Calculated properties

Q: What does B3LYP-D4/C-PCM give for the first intermediate in the aqueous cleavage of the Si-Si bond of Si(SiH3)(OH)2-SiH3 (a cluster model of silicon) by F⁻ (6 further explicit waters, etchant at 1 mol/L, associative path; at this point: adduct)?
A: The Si-Si distance (bond to the leaving group) is 2.428 Å, the Si-F distance (new bond) is 1.824 Å and the angle between the new bond and the bond to the leaving group is 178 degrees.